DFT results

HI adsorbed on Al/Cu-terminated η2-CuAl(001) (axes b < c < a)
functional: detailed balance with unit sticking on optB88-vdW//rev-vdW-DF2
remark: the same calculation in rev-vdW-DF2 missed its lab check on binding energies; some starts fell apart, so it may be short-lived
log10 of the rate constant for desorption in s⁻¹ at 200 °C: 10.5
log10 of the rate constant for desorption in s⁻¹ at 300 °C: 11.1
log10 of the rate constant for desorption in s⁻¹ at 400 °C: 11.6

Ru(acac)2(CO)2 adsorbed on Al-terminated RuAl(100), acac: acetylacetonate
functional: detailed balance with unit sticking on RPBE//rev-vdW-DF2
remark: the same calculation in rev-vdW-DF2 missed its lab check on binding energies
log10 of the rate constant for desorption in s⁻¹ at 200 °C: -3.0
log10 of the rate constant for desorption in s⁻¹ at 300 °C: 1.1
log10 of the rate constant for desorption in s⁻¹ at 400 °C: 4.0

Al(Me-amd)I2 adsorbed on Al-terminated θ-CuAl2(001), Me-amd: N,N'-dimethylacetamidinate
functional: detailed balance with unit sticking on optB88-vdW//rev-vdW-DF2
remark: the same calculation in rev-vdW-DF2 missed its lab check on binding energies
log10 of the rate constant for desorption in s⁻¹ at 200 °C: -0.9

cyclo[C(CHCH3)CHCHCHCH] adsorbed on Ni/Si-terminated NiSi(010) (axes b < a < c)
functional: detailed balance with unit sticking on optB88-vdW//rev-vdW-DF2
remark: the same calculation in rev-vdW-DF2 missed its lab check on binding energies
log10 of the rate constant for desorption in s⁻¹ at 200 °C: -11.8
log10 of the rate constant for desorption in s⁻¹ at 300 °C: -6.3
log10 of the rate constant for desorption in s⁻¹ at 400 °C: -2.5

chd adsorbed on Mo/Si-terminated tetragonal MoSi2(110), chd: 1,3-cyclohexadiene
functional: detailed balance with unit sticking on r2SCAN+rVV10//rev-vdW-DF2
remark: the same calculation in rev-vdW-DF2 missed its lab check on binding energies
log10 of the rate constant for desorption in s⁻¹ at 200 °C: -3.2
log10 of the rate constant for desorption in s⁻¹ at 300 °C: 0.6
log10 of the rate constant for desorption in s⁻¹ at 400 °C: 3.2

BF3 adsorbed on Rh(100)
functional: detailed balance with unit sticking on r2SCAN+rVV10//rev-vdW-DF2
remark: the same calculation in rev-vdW-DF2 missed its lab check on binding energies
log10 of the rate constant for desorption in s⁻¹ at 200 °C: 11.5
log10 of the rate constant for desorption in s⁻¹ at 300 °C: 11.9
log10 of the rate constant for desorption in s⁻¹ at 400 °C: 12.2

Al(EtCp) adsorbed on Al-terminated NiAl(100)
functional: detailed balance with unit sticking on r2SCAN+rVV10//rev-vdW-DF2
remark: the same calculation in rev-vdW-DF2 missed its lab check on binding energies; an adsorbate's ring lies on the surface, and has nearly left its metal
log10 of the rate constant for desorption in s⁻¹ at 200 °C: -10.9
log10 of the rate constant for desorption in s⁻¹ at 300 °C: -5.6
log10 of the rate constant for desorption in s⁻¹ at 400 °C: -1.9

CH3OH adsorbed on Si-terminated HfSi(210) (axes b < c < a)
functional: detailed balance with unit sticking on optB88-vdW//rev-vdW-DF2
remark: the same calculation in rev-vdW-DF2 missed its lab check on binding energies
log10 of the rate constant for desorption in s⁻¹ at 200 °C: 4.1
log10 of the rate constant for desorption in s⁻¹ at 300 °C: 6.1
log10 of the rate constant for desorption in s⁻¹ at 400 °C: 7.5

Si(CH3)3(OCH(CH2N(CH3)2)(CH3)) adsorbed on Cu(111)
functional: detailed balance with unit sticking on optB88-vdW//rev-vdW-DF2
remark: the same calculation in rev-vdW-DF2 missed its lab check on binding energies
log10 of the rate constant for desorption in s⁻¹ at 200 °C: 7.1
log10 of the rate constant for desorption in s⁻¹ at 300 °C: 9.0
log10 of the rate constant for desorption in s⁻¹ at 400 °C: 10.4

atomic F adsorbed on Co/Si-terminated CoSi2(110)
functional: detailed balance with unit sticking on RPBE//rev-vdW-DF2
remark: the same calculation in rev-vdW-DF2 missed its lab check on binding energies
log10 of the rate constant for desorption in s⁻¹ at 200 °C: -34.0
log10 of the rate constant for desorption in s⁻¹ at 300 °C: -25.6
log10 of the rate constant for desorption in s⁻¹ at 400 °C: -19.6

Al(Me-amd)(CH3)2 adsorption on the Al/Ir-terminated (110) surface of IrAl, Me-amd: N,N'-dimethylacetamidinate
functional: detailed balance with unit sticking on optB88-vdW//rev-vdW-DF2
remark: the same calculation in rev-vdW-DF2 missed its lab check on binding energies
log10 of the rate constant for desorption in s⁻¹ at 200 °C: 0.8

cyclo[CH(SiI3)CHCHCHCH] on the Si-terminated (021) surface of ZrSi2 (c < a < b setting)
functional: detailed balance with unit sticking on optB88-vdW//rev-vdW-DF2
remark: the same calculation in rev-vdW-DF2 missed its lab check on binding energies
log10 of the rate constant for desorption in s⁻¹ at 200 °C: 1.6
log10 of the rate constant for desorption in s⁻¹ at 300 °C: 4.8
log10 of the rate constant for desorption in s⁻¹ at 400 °C: 6.9